Simulation summary

delafossite ScCuO2 (space group R-3m, #166), +3% biaxial strain in the (0001) plane
functional: r2SCAN meta-GGA
energy relative to the unstrained cell: 15.38 meV/atom
mean in-plane stress, positive in tension: 6.442 GPa

FeCu3C6N6 (space group P-31m, #162), -1% biaxial strain in the (11-20) plane
functional: DFT (PBEsol)
volume: 16.3 Å³ per atom